DFT results

1. cubic Hf12IrPt3 in Fm-3: DFT-PBEsol density of states within about 0.4 eV of the Fermi energy 1.044 states/eV per atom, mixing energy relative to Hf3Pt and Hf3Ir in the Pm-3n structure -0.362 meV per atom
2. monoclinic ZrTiSe4 in P2/m: TM density of states within about 0.4 eV of the Fermi energy 0.231 states/eV per atom